C20H20MnN2O8 (space group P-1) by r²SCAN+rVV10 → carbon 2p occupation number per atom 2.5, occupied C 2p band centre relative to the VBM -6.43 eV, oxygen 2p occupation number per atom 4.7, occupied O 2p band centre relative to the VBM -5.27 eV
Mg3IrAg (space group Cmcm) by DFT (r2SCAN) → iridium 5d occupation number per atom 8.8, DOS-weighted average of E − E_F over occupied Ir 5d states -2.15 eV, silver 4d occupation number per atom 9.9, DOS-weighted average of E − E_F over occupied Ag 4d states -5.55 eV
monoclinic K3VMo3O13·2H2O (space group No. 12) by DFT (r2SCAN) → potassium 3p occupation number per atom 6.0, occupied K 3p band centre relative to the VBM -10.90 eV, vanadium 3d occupation number per atom 2.9, occupied V 3d band centre relative to the VBM -2.93 eV, molybdenum 4d occupation number per atom 3.4, occupied Mo 4d band centre relative to the VBM -3.77 eV
Ba2Sn2Sb2P (space group C2/m) by r²SCAN+rVV10 → barium 5p occupation number per atom 6.0, DOS-weighted average of E − E_F over occupied Ba 5p states -13.43 eV, tin 5s occupation number per atom 1.6, DOS-weighted average of E − E_F over occupied Sn 5s states -6.96 eV, tin 5p occupation number per atom 2.4, antimony 5s occupation number per atom 1.7
tetragonal Ag6SiO8S (space group No. 141) by DFT (r2SCAN) → silver 4d occupation number per atom 9.8, occupied Ag 4d band centre relative to the VBM -3.00 eV, silicon 3p occupation number per atom 0.9, occupied Si 3p band centre relative to the VBM -5.81 eV, sulfur 3p occupation number per atom 1.2, occupied S 3p band centre relative to the VBM -7.99 eV
monoclinic ordered KBr0.2Cl0.8 (space group No. 12) by r²SCAN+rVV10 → potassium 3p occupation number per atom 6.0, occupied K 3p band centre relative to the VBM -11.21 eV, bromine 4p occupation number per atom 5.8, occupied Br 4p band centre relative to the VBM -0.36 eV, chlorine 3p occupation number per atom 5.8, occupied Cl 3p band centre relative to the VBM -0.83 eV
orthorhombic AgHf3C (space group No. 63) by DFT (r2SCAN) → hafnium 5d occupation number per atom 3.0, DOS-weighted average of E − E_F over occupied Hf 5d states -2.26 eV, silver 4d occupation number per atom 9.6, DOS-weighted average of E − E_F over occupied Ag 4d states -5.62 eV, carbon 2p occupation number per atom 3.4, DOS-weighted average of E − E_F over occupied C 2p states -3.48 eV
RbCeVO5 (space group C2/c) by DFT (r2SCAN) → rubidium 4p occupation number per atom 6.0, occupied Rb 4p band centre relative to the VBM -8.41 eV, cerium 5d occupation number per atom 1.4, occupied Ce 5d band centre relative to the VBM -2.57 eV, cerium 4f occupation number per atom 0.9, occupied Ce 4f band centre relative to the VBM -1.13 eV
monoclinic CdK3F6 (space group No. 14) by DFT (r2SCAN) → potassium 3p occupation number per atom 6.0, DOS-weighted average of E − E_F over occupied K 3p states -10.11 eV, cadmium 4d occupation number per atom 9.7, DOS-weighted average of E − E_F over occupied Cd 4d states -5.69 eV, fluorine 2p occupation number per atom 5.7, DOS-weighted average of E − E_F over occupied F 2p states -1.57 eV
tetragonal AlPt5Ge (space group No. 123) by DFT (r2SCAN) → platinum 5d occupation number per atom 9.0, DOS-weighted average of E − E_F over occupied Pt 5d states -3.33 eV, aluminum 3p occupation number per atom 2.1, DOS-weighted average of E − E_F over occupied Al 3p states -4.82 eV, germanium 4s occupation number per atom 1.4, DOS-weighted average of E − E_F over occupied Ge 4s states -9.79 eV
tetragonal ordered ZrNiCuIn0.5Al0.5 (space group No. 115) by DFT (r2SCAN) → zirconium 4d occupation number per atom 3.3, DOS-weighted average of E − E_F over occupied Zr 4d states -2.49 eV, nickel 3d occupation number per atom 8.9, DOS-weighted average of E − E_F over occupied Ni 3d states -1.84 eV, copper 3d occupation number per atom 9.7, DOS-weighted average of E − E_F over occupied Cu 3d states -3.47 eV
Ag2InBS4 (space group I-4) by DFT (r2SCAN) → silver 4d occupation number per atom 9.8, occupied Ag 4d band centre relative to the VBM -3.18 eV, indium 5s occupation number per atom 1.0, occupied In 5s band centre relative to the VBM -6.77 eV, indium 5p occupation number per atom 1.6, boron 2p occupation number per atom 2.3
rhombohedral Be2YCsCl8 (space group No. 148) by r²SCAN+rVV10 → cesium 5p occupation number per atom 6.0, occupied Cs 5p band centre relative to the VBM -5.75 eV, yttrium 4d occupation number per atom 1.5, chlorine 3p occupation number per atom 5.4, occupied Cl 3p band centre relative to the VBM -1.90 eV
monoclinic C14H12N4PbS2 (space group No. 7) by r²SCAN+rVV10 → nitrogen 2p occupation number per atom 3.6, occupied N 2p band centre relative to the VBM -3.72 eV, hydrogen 1s occupation number per atom 0.7, occupied H 1s band centre relative to the VBM -5.77 eV, sulfur 3p occupation number per atom 4.3, occupied S 3p band centre relative to the VBM -1.89 eV
orthorhombic ordered Zr1.5Ti0.5Sb (space group No. 71) by DFT (r2SCAN) → antimony 5p occupation number per atom 3.7, DOS-weighted average of E − E_F over occupied Sb 5p states -3.86 eV
cubic CoMoTa2 (space group No. 225) by DFT (r2SCAN) → tantalum 5d occupation number per atom 3.9, DOS-weighted average of E − E_F over occupied Ta 5d states -2.62 eV, molybdenum 4d occupation number per atom 5.5, DOS-weighted average of E − E_F over occupied Mo 4d states -2.36 eV, cobalt 3d occupation number per atom 7.7, DOS-weighted average of E − E_F over occupied Co 3d states -2.49 eV
ZnTeO3 (space group Pbca) by DFT (r2SCAN) → zinc 3d occupation number per atom 9.9, occupied Zn 3d band centre relative to the VBM -4.25 eV, tellurium 5s occupation number per atom 1.3, occupied Te 5s band centre relative to the VBM -7.88 eV, tellurium 5p occupation number per atom 1.9, occupied Te 5p band centre relative to the VBM -4.00 eV
CsBaCuF6 (space group C2/m) by DFT (r2SCAN) → fluorine 2p occupation number per atom 5.7, occupied F 2p band centre relative to the VBM -1.90 eV
rhombohedral Bi2PbSe2S2 (space group No. 166) by r²SCAN+rVV10 → selenium 4p occupation number per atom 4.4, occupied Se 4p band centre relative to the VBM -2.44 eV, sulfur 3p occupation number per atom 4.7, occupied S 3p band centre relative to the VBM -2.69 eV
tetragonal BeCuAsO4 (space group No. 82) by DFT (r2SCAN) → copper 3d occupation number per atom 9.8, occupied Cu 3d band centre relative to the VBM -0.67 eV, arsenic 4s occupation number per atom 0.6, occupied As 4s band centre relative to the VBM -12.11 eV, arsenic 4p occupation number per atom 1.2, occupied As 4p band centre relative to the VBM -8.34 eV
orthorhombic Sr2BN2Cl (space group No. 62) by DFT (r2SCAN) → boron 2p occupation number per atom 1.5, occupied B 2p band centre relative to the VBM -2.47 eV, nitrogen 2p occupation number per atom 4.5, occupied N 2p band centre relative to the VBM -1.77 eV, chlorine 3p occupation number per atom 5.7, occupied Cl 3p band centre relative to the VBM -3.74 eV
EuZn2Sn2 (space group P4/nmm) by DFT (r2SCAN) → europium 5d occupation number per atom 1.7, DOS-weighted average of E − E_F over occupied Eu 5d states -3.39 eV, europium 4f occupation number per atom 6.9, DOS-weighted average of E − E_F over occupied Eu 4f states -0.53 eV, zinc 3d occupation number per atom 10, DOS-weighted average of E − E_F over occupied Zn 3d states -7.99 eV
Sr4Ta3VO12 (space group Im-3m) by r²SCAN+U → tantalum 5d occupation number per atom 2.6, DOS-weighted average of E − E_F over occupied Ta 5d states -7.09 eV, vanadium 3d occupation number per atom 3.4, DOS-weighted average of E − E_F over occupied V 3d states -2.42 eV, oxygen 2p occupation number per atom 5.1, DOS-weighted average of E − E_F over occupied O 2p states -6.30 eV
hexagonal Zn2Pd3Zr3 (space group No. 193) by DFT (r2SCAN) → zirconium 4d occupation number per atom 3.0, DOS-weighted average of E − E_F over occupied Zr 4d states -2.06 eV, palladium 4d occupation number per atom 9.2, DOS-weighted average of E − E_F over occupied Pd 4d states -3.82 eV, zinc 3d occupation number per atom 10, DOS-weighted average of E − E_F over occupied Zn 3d states -7.20 eV